Computed values

At the r2SCAN meta-GGA level, the (010) face of HgAg2GeS3Te (space group Cm, No. 8) (slab thickness = 4.0 Å) shows a γ_surf of 0.4 J m⁻².

At the DFT (PBEsol) level, the (111) face of Ir3U (space group Pm-3m, No. 221) (slab thickness = 11.6 Å) shows a γ_surf of 2.4 J m⁻².

At the PET-MAD-S 1.6 (machine-learned potential) level, the (100) face of AuNbTi (space group P4/nmm, No. 129) (slab thickness = 8.3 Å) shows a γ_surf of 2.2 J m⁻².

At the DFT-LDA level, the (100) face of AlPt2Mg (space group I4/mmm, No. 139) (slab thickness = 4.1 Å) (remark: doubtful: it includes the strain energy of another functional's geometry) shows a γ_surf of 1.6 J m⁻².

According to DFT (PBEsol), the (11-20) face of GaZnAg2Sc4 (space group R-3m, No. 166) (slab thickness = 11.8 Å) has a γ_surf of 1.4 J m⁻².

According to DFT (PBEsol), the (11-20) surface of Co4PtNi (space group P6/mmm) (8.0 Å film) has a γ_surf of 2.3 J m⁻².

At the DFT (PBEsol) level, the (101) face of Mn2Ti3Hf (space group P4/mmm, No. 123) (slab thickness = 8.6 Å) shows a γ_surf of 2.3 J m⁻².

According to WC, the (001) face of Ni3Rh2 (space group Immm, No. 71) (slab thickness = 6.4 Å) (remark: doubtful: it includes the strain energy of another functional's geometry) has a γ_surf of 2.7 J m⁻².

At the r2SCAN meta-GGA level, the (10-10) surface of TiNi3Zn2 (space group P-3m1) (3.5 Å film) shows a γ_surf of 2.0 J m⁻².

At the PET-MAD-S 1.6 (machine-learned potential) level, the (010) face of AgBa2 (space group Pnma, No. 62) (slab thickness = 4.8 Å) shows a γ_surf of 0.4 J m⁻².

According to HSE06 hybrid DFT, the (0001) face of Ni3Nb (space group R-3m, No. 166) (slab thickness = 6.4 Å) (remark: doubtful: it includes the strain energy of another functional's geometry) has a γ_surf of 2.3 J m⁻².

At the r2SCAN meta-GGA level, the (11-20) face of Al3Cu (space group R-3m, No. 166) (slab thickness = 5.6 Å) shows a γ_surf of 1.1 J m⁻².

At the DFT (PBEsol) level, the (010) surface of CuAlSTe (space group Cc) (11.9 Å film) shows a γ_surf of 0.4 J m⁻².

At the SG4 level, the (110) face of ZnAu2Ni (space group P4mm, No. 99) (slab thickness = 6.0 Å) (remark: doubtful: it includes the strain energy of another functional's geometry) shows a γ_surf of 1.4 J m⁻².

According to r2SCAN meta-GGA, the (001) surface of rock-salt ScAs (space group Fm-3m) (16.2 Å film) has a γ_surf of 0.7 J m⁻².

At the rev-vdW-DF2 level, the (110) face of Ag2TiHf (space group P4mm, No. 99) (slab thickness = 4.7 Å) (remark: doubtful: it includes the strain energy of another functional's geometry) shows a γ_surf of 1.7 J m⁻².

According to SCAN, the (110) face of beta-cristobalite-type GeO2 (space group I-42d, No. 122) (slab thickness = 7.2 Å) (remark: doubtful: it includes the strain energy of another functional's geometry) has a γ_surf of 1.6 J m⁻².

At the r2SCAN+SOC level, the (101) face of Zn2RuSc2 (space group I4/mmm, No. 139) (slab thickness = 6.3 Å) (remark: doubtful: it includes the strain energy of another functional's geometry) shows a γ_surf of 1.7 J m⁻².

At the BLYP level, the (111) face of Pb3Yb (space group Pm-3m, No. 221) (slab thickness = 11.1 Å) (remark: doubtful: it includes the strain energy of another functional's geometry) shows a γ_surf of 0.2 J m⁻².

According to PET-OMat-S+D3(BJ) (machine-learned potential), the (11-20) surface of AlBNP (space group P3m1) (4.7 Å film) has a γ_surf of 1.7 J m⁻².

At the DFT (PBEsol) level, the (001) surface of WPt8 (space group I4/mmm) (5.8 Å film) shows a γ_surf of 2.5 J m⁻².

According to DFT-LDA, the (001) face of Ni2ScGe3 (space group I4/mmm, No. 139) (slab thickness = 11.9 Å) (remark: doubtful: it includes the strain energy of another functional's geometry) has a γ_surf of 1.6 J m⁻².

According to r2SCAN+D3(BJ), the (010) face of W3NbTa2 (space group Cmmm, No. 65) (slab thickness = 6.8 Å) (remark: doubtful: it includes the strain energy of another functional's geometry) has a γ_surf of 3.6 J m⁻².

At the PET-OMAD-S (machine-learned potential) level, the (0001) face of hcp Sn (space group P63/mmc, No. 194) (slab thickness = 10.6 Å) shows a γ_surf of 0.3 J m⁻². As measured, Sn (I41/amd) has a mean surface energy of 0.685 J/m² (in Sn vapour, wire stretching).

According to SCAN+rVV10, the (010) surface of YAsS (space group Pnma) (5.7 Å film) (remark: doubtful: it includes the strain energy of another functional's geometry) has a γ_surf of 1.6 J m⁻².

According to HSE06 hybrid DFT, the (110) face of GaAgAuSc (space group F-43m, No. 216) (slab thickness = 4.6 Å) (remark: doubtful: it includes the strain energy of another functional's geometry) has a γ_surf of 1.0 J m⁻².

At the r2SCAN meta-GGA level, the (11-20) face of AlCdSbS (space group R3m, No. 160) (slab thickness = 4.3 Å) shows a γ_surf of 0.4 J m⁻².

At the EAM (force field) level, the (110) surface of Ta5W4 (space group I4/mmm) (20.5 Å film) shows a γ_surf of 2.2 J m⁻².

According to HSE06 hybrid DFT, the (001) face of Sb4Se3Te3 (space group Immm, No. 71) (slab thickness = 10.8 Å) (remark: doubtful: it includes the strain energy of another functional's geometry) has a γ_surf of 0.1 J m⁻².

At the r2SCAN meta-GGA level, the (110) face of Cu2Au3Ge (space group P4/mmm, No. 123) (slab thickness = 4.4 Å) shows a γ_surf of 0.9 J m⁻².

According to HSE06 hybrid DFT, the (001) face of NiPt8 (space group I4/mmm, No. 139) (slab thickness = 3.9 Å) (remark: doubtful: it includes the strain energy of another functional's geometry) has a γ_surf of 2.0 J m⁻².

According to DFT (PBEsol), the (10-11) face of Co6VGe6 (space group P6/mmm, No. 191) (slab thickness = 11.2 Å) has a γ_surf of 1.8 J m⁻².